We ran r2SCAN+rVV10 on the reaction Si-CH3 + H2O → Si-OH + CH4 of one molecule with one Si-CH3 bond in organosilicate glass (SiCOH) in porous form (methyl:Si = 2:3, cell formula Si27C18O45H54) (at one 1.84 Å bond picked as typical, with the attacked Si bonded to 3 O and 1 C, and the leaving C to 3 H and 1 Si at angles of 111°, 111° and 111° to the bond, in the product) (remark: the glass is a bond-switching model) and found that its Bader charge on the attacked Si atom is 3.25 e and its atoms-in-molecules (AIM) net charge of the molecule's oxygen is -1.47 e.

We ran r2SCAN+rVV10 on the reaction Si-C + H2O → Si-OH + H-C of one molecule with one Si-C bond in amorphous SiOCN with 11% H (modelled as Si40O40N18C10H14) (at one 1.98 Å bond picked for a low transition state and for a low product, with the attacked Si bonded to 2 O, 1 N and 1 C, and the leaving C to 2 H and 2 Si at angles of 97°, 109° and 140° to the bond, with the molecule beside it, before it reacts) (remark: the glass is a bond-switching model) and found that its Bader charge on the attacked Si atom is 3.04 e, its partial charge (Bader) on the leaving C is -1.33 e, its atoms-in-molecules (AIM) net charge of the molecule's oxygen is -1.29 e and its transferred-H Bader charge is 0.64 e.

We ran r2SCAN+rVV10 on the reaction Si-O + H2O → Si-OH + H-O of one molecule with one Si-O bond in amorphous SiO2 with one OH group to six Si (modelled as Si36O75H6) (at one 1.62 Å bond picked as typical, with the attacked Si bonded to 4 O, and the leaving O to 2 Si at an angle of 142° to the bond, before the molecule comes) (remark: the glass is a bond-switching model) and found that its Bader charge on the attacked Si atom is 3.25 e and its partial charge (Bader) on the leaving O is -1.64 e.

We ran r2SCAN+rVV10 on the reaction Si-H + HBr → Si-Br + H2 of one molecule with one Si-H bond in hydrogenated amorphous silicon carbon nitride (SiCN:H) with 39 at.% H (model composition Si36N22C28H54) (at one 1.49 Å bond picked for a low product, with the attacked Si bonded to 1 H and 3 N, and the leaving H to 1 Si, at the transition state) (remark: the glass is a bond-switching model; other bonds change too) and found that its Bader charge on the attacked Si atom is 2.96 e, its partial charge (Bader) on the leaving H is -0.16 e, its atoms-in-molecules (AIM) net charge of the molecule's bromine is -0.70 e and its transferred-H Bader charge is 0.11 e.